Calculated properties

compound	space group	functional	energy of formation [eV per atom]
YCo2NiGa4	R-3m, No. 166	DFT (PBEsol)	-0.44
TaNb6VC4	P3m1	hybrid DFT (HSE06)	-0.66